At the DFT-r2SCAN level, a free-standing [100] nanowire (d = 2.53 nm) of Al3Sc in Pm-3m, No. 221 (120 atoms per repeat, as Al90Sc30, 300 K, current along the wire, by projection on atomic spheres) shows a G_undercoordinated/G_total (ballistic) of 43.0 %.